First-principles data

## TiMoS2Te2 (P-6m2, No. 187)
rev-vdW-DF2 results
D(E) averaged from about 0.2 eV below to about 0.2 eV above E_F: 0.798 states/eV per atom

## V5C4N (R-3m, No. 166), using the Nb5C4N cell parameters
r²SCAN results
remark: doubtful
D(E) averaged from about 0.2 eV below to about 0.2 eV above E_F: 0.582 states/eV per atom
spin polarization around the Fermi energy: 38.07 %
maximum site-projected spin moment: 1.308 μ_B

## phi-AgIn2, uniaxially strained by +1% along [110]
HSEsol results
D(E) averaged from about 0.2 eV below to about 0.2 eV above E_F: 0.303 states/eV per atom

## ScNb4Fe5 (P4/mmm)
WC results
D(E) averaged from about 0.2 eV below to about 0.2 eV above E_F: 0.825 states/eV per atom
spin polarization around the Fermi energy: 63.49 %
maximum site-projected spin moment: 1.179 μ_B